Crystal & Symmetry & Functional & Remark & Result \\
\hline
double perovskite Ca$_2$MnReO$_6$ & - & r²SCAN & - & density 5.93 g/cc; formation energy with respect to competing phases 5 meV/atom; cohesive energy E$_c$ 5.71 eV atom⁻¹ \\
In$_2$SnSe & I-42d & r2SCAN+rVV10 & 71% if the elements aren't told apart & relative area of the most exposed facet family in the Wulff construction 41 % \\